- AgIn4 in C2/m: GGA-PBEsol mean Ag-site bond distance (CN = 6) 2.939 Å